DFT results

1. gamma-TiAl, shear strain of +2.4% between the [001] and [110] directions: r2SCAN meta-GGA average nearest-neighbor distance ⟨dNN⟩ 2.806 Å, shortest center-to-vertex distance in the Ti coordination polyhedron 2.806 Å, longest Ti–X distance (X = first-shell neighbor) 2.875 Å
2. TiTe3 (space group P21/m): r2SCAN+D3(BJ) mean atomic volume 27.1 Å³/atom
3. rock-salt HfC (space group Fm-3m): GGA-PBEsol mean atomic volume 12.2 Å³/atom
4. Sn5SSe2Te2 (space group R3m): DFT-LDA mean atomic volume 26.9 Å³/atom